DFT results

amorphous indium gallium zinc oxide with an atomic ratio of In:Ga:Zn = 1:1:2, O vacancy holding one H (charge 0; with one electron trapped on metals) by HSE06 on r2SCAN geometries (remark: not checked against measurements; a learned potential made the glass; such forms are almost never the stable ones; some sites may ionize in a larger cell; some sites have a separate and much higher structure than the next lower charge's) -> standard deviation σ of the entire electron paramagnetic resonance spectrum due to indium, gallium and hydrogen hyperfine splittings, mean of 22 sites 297.5 mT, lowest root-mean-square width of the overall ESR hyperfine envelope from In, Ga and H nuclei among 22 sites 19.4 mT, largest overall EPR linewidth (standard deviation) from In, Ga and H hyperfine interactions across 22 sites 663.7 mT, standard deviation (1σ) across 22 sites of the overall rms ESR linewidth from In, Ga and H hyperfine coupling 217.4 mT